DFT results

Within DFT-r2SCAN, orthorhombic HfMoGa (Imma, #74) is found to have a width of hyperbolic range of 0.00 eV and a mean interband ε2 from 800 to 2500 nm of 34.
Within DFT-r2SCAN, orthorhombic La₃Rh₂Pd₂Ge₄ (Immm, #71) is found to have a width of hyperbolic range of 0.00 eV and a mean interband ε2 from 800 to 2500 nm of 35.
Within DFT-r2SCAN, tetragonal YMg₇ (I4/mmm, #139) is found to have a width of hyperbolic range of 0.00 eV and a mean interband ε2 from 800 to 2500 nm of 45.
Within DFT-r2SCAN, V4CuAuC2 (P-6m2) is found to have a width of hyperbolic range of 0.00 eV and a mean interband ε2 from 800 to 2500 nm of 39.
orthorhombic Mg₃Zn₂ (Immm, #71) was studied in DFT-r2SCAN, where its width of hyperbolic range equals 0.00 eV and its mean interband ε2 from 800 to 2500 nm equals 57.
PdCu2Zn (I-4m2) was studied in DFT-r2SCAN, where its width of hyperbolic range equals 0.00 eV and its mean interband ε2 from 800 to 2500 nm equals 17.
rhombohedral Sc₃MgNi₄ (R3̄m, #166) was studied in DFT-r2SCAN, where its width of hyperbolic range equals 0.00 eV and its mean interband ε2 from 800 to 2500 nm equals 20.
Within DFT-r2SCAN, orthorhombic AgIn₅ (Cmmm, #65) is found to have a width of hyperbolic range of 0.00 eV and a mean interband ε2 from 800 to 2500 nm of 63.